DFT results

O interstitial near the amorphous HfO$_2$/amorphous InGa$_3$Zn$_2$O$_8$ interface, 5.9 Å into the amorphous InGa3Zn2O8 from interface 1, bonded to 1 Ga + 1 O + 1 Zn at charge 0, bonded to 3 Ga at charge -2 | TASK (remark: one site in one model; shallow levels aren't counted; includes a wider rearrangement of the stack; its depth differs with its charge) | preferred charge state for a Fermi level at the valence band top of amorphous InGa$_3$Zn$_2$O$_8$ 0.00 e | stable defect charge for the Fermi level at the bottom of the conduction band of amorphous InGa$_3$Zn$_2$O$_8$ -2 e